At the PBEsol level, Al₆P₂AsSb₃ [Pmm2, orthorhombic] shows an electron band mass of 0.26 m₀.

At the optB88-vdW level, MgCdTe₂ [P3m1, trigonal] (at 4 GPa) shows an electron band mass of 0.12 m₀.

According to PBE, NaLiTa₂O₄ [P-3m1, trigonal] (remark: doubtful) has an electron band mass of 0.80 m₀.

According to PBEsol, RbLaS2 [R-3m] (+1.6% uniaxial strain along [0001], other dimensions held) has an electron band mass of 0.65 m₀.

At the PBEsol+D3 level, GaAl2P3 [P3m1] (-2.4% biaxial strain in the (0001) plane) shows an electron band mass of 0.32 m₀.

According to LAK, strontium hafnate (SrHfO₃) [Imma, orthorhombic] has an electron band mass of 0.59 m₀.

According to PBE, Au2BiSbS4 [Cc] (+1.5% uniaxial strain along [001], other dimensions held) (remark: doubtful) has an electron band mass of 0.86 m₀.

At the SCAN level, AlB₃N₄ [P-4m2, tetragonal] (biaxial ε_∥ = +3%, (110) plane) shows an electron band mass of 0.47 m₀.